DFT results

tetragonal FeAcSrO₄ [No. 107], UUD spin structure by N12 -> average DOS within approximately ±0.4 eV of the Fermi level 0.531 states/eV per atom, spin polarization near EF -11.22 %, largest local spin magnetic moment μ_spin 2.706 μB